First-principles data

Crystal  Case  Method  Remark  (+2/+1) charge transition level above the VBM of amorphous Si3N4 [eV]  (+2/+1) charge transition level below the CBM of amorphous Si3N4 [eV]  (+2/+1) charge transition level above the VBM of amorphous SiO2 [eV]  (+2/+1) charge transition level below the CBM of amorphous SiO2 [eV]
O vacancy near the SiO2/Si3N4 interface  interface 1, depth 0.2 Å into a-Si3N4, 2 silicon neighbors  HSE06 hybrid DFT  one site in one model; a metastable level; the glass itself may hold the carrier; the defect moves or rebonds away from this site; not converged with the cell's size; this method missed its lab check  0.42  4.02  2.84  4.63